Computed values

In₃NpBr₇ in Cm, monoclinic
functional: r²SCAN+U
computed minimum vertical gap between the valence and conduction bands: 0.69 eV
computed band gap with SOC: 0.65 eV

Ag4ZnGa7 in P-3m1
functional: DFT (r2SCAN)
reflectance at 450 nm: 80 %
reflectance at 550 nm: 81 %
reflectance at 633 nm: 82 %
reflectance at 650 nm: 82 %

TlCr₃O₈ in C2/m, monoclinic
functional: r²SCAN+U
maximum spin moment within an atomic sphere: 2.30 μ_B

Ba4PoO6 in R-3c
functional: DFT (r2SCAN)
Po–O nearest-neighbor distance: 2.29 angstrom
Ba–O nearest-neighbor distance: 2.67 angstrom

Y₃Ru₂Sn₃ in C2/m, monoclinic
functional: DFT (r2SCAN)
EFG tensor eigenvalue Vzz for Ru: 15.8 ×10²¹ V/m²
quadrupole asymmetry parameter for ruthenium: 0.61
magnitude of CQ(Ru): 175 MHz
highest nuclear quadrupole resonance frequency of ruthenium: 49.5 MHz

Nb₂VMo₂ in R-3m, rhombohedral
functional: DFT (r2SCAN)
real relative permittivity (n² − k²) at 633 nm: -5.1
absorptive part ε2 of the complex permittivity for 633 nm light: 30

Mn₄CuZnN₂ in Amm2, orthorhombic
functional: DFT (r2SCAN)
elastic stiffness constant C44: 89.4 GPa
elastic stiffness constant C55: 79.3 GPa
elastic stiffness constant C66: 74.8 GPa

HoFe₂Ge₂ in I4/mmm, tetragonal
functional: DFT (r2SCAN)
mean local plus induced spin moment per Fe atom: 2.63 μ_B